Task: estimate the DFT (r2SCAN) result for a (110)-oriented Cu2MgSiS2Se2 surface (No. 42) (d_slab = 11.0 Å).
Answer: surface energy γ 0.7 J m-2